Simulation summary

C8H10N14O4 in P-1 by r2SCAN+rVV10 → minimum H–N interatomic distance 1.02 angstrom, minimum C–H interatomic distance 1.08 angstrom, minimum O–N interatomic distance 1.23 angstrom, minimum C–N interatomic distance 1.31 angstrom
HfRh3Zn2 in P-3m1 by r²SCAN → electric field gradient V_zz at Hf 6.35 ×10²¹ V/m², EFG asymmetry parameter η at the Hf site 0.00, magnitude of the Hf quadrupole coupling constant 517 MHz, highest ν_NQR(Hf) 111 MHz, electric field gradient V_zz at Zn -0.27 ×10²¹ V/m², EFG asymmetry parameter η at the Zn site 0.00
Cu2Au3Al in Cmmm by r²SCAN → avg. Bader charge (Cu) 0.34 e, avg. Bader charge (Au) -0.89 e, avg. Bader charge (Al) 1.99 e
Mg2IrPd in P4/mmm by r²SCAN → bandwidth of hyperbolic dispersion 0.00 eV, interband ε_2 averaged over 800–2500 nm 25
PdAs2 in C2/c by r²SCAN → m*_h,b 0.25 mₑ, hole effective mass at 16° from the c* axis 0.34 mₑ, valence-band hole effective mass at an angle of 16° to a 1.2 mₑ
CsAuP in Cmce by r2SCAN+rVV10 shifted to the HSE06 gap → computed absorption onset energy minus bandgap 0.57 eV, direct absorption onset at α = 10 μm⁻¹ 2.21 eV, direct-transition absorption coefficient α(589 nm) 4.2 per μm, limiting efficiency of a 0.5-micrometre-thick solar cell based on the direct absorption spectrum 15.0 %
Y4O(NO3)(OH)9 in P21 by r²SCAN → ratio of bulk to shear moduli (K/G) 1.94, speed of sound (longitudinal) 5.77 km/s, transverse elastic wave velocity v_t 3.19 km/s, mean sound velocity v_m 3.55 km/s, Debye temperature T_D 489 K, minimum lattice thermal conductivity 1.4 W/(m K)
RbTlGeOSe2 in C2/m by r2SCAN+rVV10 → electric field gradient V_zz at Rb 3.58 ×10²¹ V/m², EFG asymmetry parameter η at the Rb site 0.42, magnitude of the Rb quadrupole coupling constant 11.6 MHz, highest ν_NQR(Rb) 5.95 MHz, electric field gradient V_zz at Tl -13.6 ×10²¹ V/m², EFG asymmetry parameter η at the Tl site 0.63